DFT results

At the hybrid DFT (HSE06) level, hexagonal Mg$_2$Mo$_3$O$_8$ in #186 shows a theoretical band gap of 3.0 eV.